{"formula": "Be₄ZnTe₅", "sg": "#166", "xc": "HSE06", "calculated band gap [eV]": 0.0}
{"formula": "Cd₂Be₃Se₅", "sg": "#119", "xc": "MACE-MPA-0 (machine-learned potential)", "remark": "without LO-TO splitting", "maximum zone-center phonon frequency (no LO-TO splitting) [cm^-1]": 533}
{"formula": "CaAg₆Sb₂", "sg": "#123", "xc": "r2SCAN", "remark": "doubtful", "aggregate shear-wave velocity VS [km/s]": 1.511, "Debye temperature ΘD from the average sound velocity [K]": 182.2}
{"formula": "AlB2-type TaB2", "sg": "P6/mmm", "case": "-1.5% uniaxial strain along [0001]", "xc": "TPSS", "average DOS within approximately ±0.2 eV of the Fermi level [states/eV per atom]": 0.324, "mean Fermi speed [10⁵ m/s]": 8.907}